[HSE06-D3(BJ)//r2SCAN+rVV10] β-Si3N4(0001) surface with 6.0 NH2 and 6.0 NH groups per nm², etch step (*N)2(*NH)Si(NH2) + HF(g) + H2O(g) → (*N)(*NH)SiF(NH2) + *NH + H2O(g) (HF breaking the Si-N back bond (to *N), with H2O as the proton's relay), 1.50 nm² cell (remark: not checked against measurements; a better way to the gas may need less): desorption energy of the gaseous reaction product = 0.54 eV
[RPBE//r2SCAN+rVV10] a-SiO2 slab with a surface OH concentration of 4.1 per nm², reaction O-H* + O-Pd(acac)* → (O)2Pd* + Hacac (later ligand exchange; following O-H* + Pd(acac)2 → O-Pd(acac)* + Hacac; the grafted Pd is bonded to one O and one OH of the surface), 1.45 nm² cell (remark: not checked against measurements; may be largely strain; one patch of a glass that a learned potential made): ΔE for desorption of the volatile product = 1.19 eV